Computed values

- 6H-ZnS, Pt dopant on a Zn site (PtZn) (site 1 of 3), x_Pt = 4.17%: DFT-r2SCAN (remark: doubtful: the moment doesn't fit the electron count, so bands are partly filled on this k-mesh) net spin moment of the cell 1.778 μB, largest spin moment on one atom 0.762 μB
- Ga<sub>2</sub>Te<sub>3</sub> (gallium telluride) (space group I4<sub>1</sub>md, no. 109): evGW0@r²SCAN computed widest gap near the Fermi level 1.995 eV, computed gap between filled and empty levels 1.995 eV [experiment: Ga2Te3 (F-43m): band gap 1.1 eV (298 K)]
- chalcopyrite CuBSe<sub>2</sub>, Ga dopant on a Cu site (GaCu), 1/8 substitution: DFT-PBEsol (remark: doubtful) net spin moment of the cell 0.222 μB, largest spin moment on one atom 0.050 μB
- Sc2GeTe4 (space group P-1), (001) surface, 6.4 Å film: r²SCAN+SOC (remark: doubtful: it includes the strain energy of another functional's geometry) surface energy 0.56 J/m2